First-principles data

glassy InGaZnO4, Ga atom (neighbours O at 1.86, 1.87, 1.92 and 1.93 Å; nearest metal Zn at 2.98 Å; 2.33 Å from the defect) at an O vacancy (charge +2; the missing O was bonded to 2 Ga and 1 Zn; nearest metals Ga at 2.3 Å, Zn at 2.6 Å, Ga at 3.0 Å, Ga at 3.4 Å and Zn at 3.4 Å)
functional: HSE06 ΔSCF on r2SCAN geometries
remark: not checked against measurements; a learned potential made the glass; without the cell's charged background, about 0.2 eV higher per unit of positive charge
Ga 2p XPS binding energy shift vs. the mean over Ga atoms in the defect-free film: 0.77 eV

non-crystalline In-Ga oxide of metal composition In:Ga = 1:1, Ga atom (neighbours O at 1.84, 1.84 and 1.89 Å; H at 1.66 Å; nearest metal Ga at 3.12 Å; 1.66 Å from the defect) at an O vacancy holding one H (charge -1; as H on metal; the missing O was bonded to 1 In and 2 Ga; nearest metals Ga at 1.9 Å, Ga at 2.1 Å, In at 2.2 Å, In at 3.5 Å and Ga at 3.7 Å)
functional: HSE06 ΔSCF on r2SCAN geometries
remark: not checked against measurements; a learned potential made the glass; metals trap two of the electrons, and in HSE06 such forms are almost never as stable as charge +1; without the cell's charged background, about 0.2 eV higher per unit of positive charge
Ga 2p XPS binding energy shift vs. the mean over Ga atoms in the defect-free film: 0.07 eV